DFT results

Formula & Symmetry & Case & Functional & Remark & WF [eV] \\
\hline
monoclinic Au1 Sb1 Sn3 & No. 14 & (010) facet, 6.7 Å slab & r²SCAN & - & 4.4 \\
tetragonal La5 Ru1 Se4 & No. 87 & (100) facet, 9.5 Å slab & rMS-RPBEl & - & 2.2 \\
trigonal Au2 In2 Sn1 & No. 164 & (10-10) facet, 11.9 Å slab & PBEsol & - & 4.3 \\
CoAg2Al2 & R3m & (11-20) surface, 8.4 Å film & r²SCAN & - & 4.3 \\
Al1 Fe3 V2 & - & (101) thin film, ~11 Å slab cut parallel to {310} of the cubic parent structure, with Ni occupying the outermost Fe sites & r²SCAN & doubtful & 4.2 \\
hexagonal Al1 Cu1 Mg2 & No. 194 & (0001) facet, 12.6 Å slab & HSE06 & doubtful & 2.8 \\
cubic Al5 S8 & No. 216 & (001) facet, 4.9 Å slab & r2SCAN+D3(BJ)-ATM & - & 6.4 \\
rhombohedral C3 Ta3 W1 & No. 160 & (11-20) facet, 4.6 Å slab & v2-sregTM & - & 4.1 \\
orthorhombic C5 Mo1 Ta2 Zr2 & No. 44 & (010) facet, 9.0 Å slab & r²SCAN & - & 3.4 \\
rhombohedral Li1 S2 Sn1 & No. 166 & (10-10) facet, 6.5 Å slab & PBEsol & - & 4.6 \\
orthorhombic B4 Nb1 Ti2 & No. 71 & (100) facet, 7.6 Å slab & LDA & - & 4.0 \\
Ga2 Mg6 Mn1 & - & (10-10) thin film, ~14 Å thick, indexed on the ordered crystal's axes, outermost Ga replaced by In & HSE12s & doubtful & 3.9 \\
hexagonal Ga1 Ni1 Pt1 Sc1 & No. 186 & (10-10) facet, 7.2 Å slab & HSE06 & - & 4.0 \\
trigonal C1 N1 Nb1 Ta1 & No. 156 & (11-20) facet, 7.4 Å slab & PBEsol & - & 4.3 \\
Mg3 Sc3 Y1 & - & (0001) thin film, ~13 Å thick, indexed on the ordered crystal's axes, outermost Mg replaced by Cd & r²SCAN & - & 3.8 \\
tetragonal Bi2 Rh1 Y1 & No. 129 & (100) facet, 9.0 Å slab & r²SCAN & - & 3.9 \\
orthorhombic Ag1 Bi1 Sn2 & No. 63 & (001) facet, 8.5 Å slab & r²SCAN & - & 4.3 \\
hexagonal Au2 Bi3 & No. 194 & (0001) facet, 20.0 Å slab & r2SCAN+SOC & - & 4.1 \\
tetragonal Pd1 Ta1 & No. 123 & (110) facet, 11.8 Å slab & r²SCAN & - & 4.3 \\
Ba2AuP & - & (110) film, about 8 Å thick (on the ordered crystal's own axes), with Bi for the outermost P & PBEsol & doubtful & 3.1 \\
β-diantimony tetroxide & - & (001) facet, 6.5 Å slab & r²SCAN & - & 5.1 \\
orthorhombic Mo1 Nb1 Se3 Te1 & No. 31 & free-standing 2D crystal, 3 monolayers & rVV10 & doubtful & 5.6 \\
rhombohedral Mg5 Zn1 & No. 155 & (10-10) facet, 4.6 Å slab & HISS & - & 3.5 \\
tetragonal B1 C3 Sc3 & No. 123 & (110) facet, 9.3 Å slab & LDA & - & 4.0 \\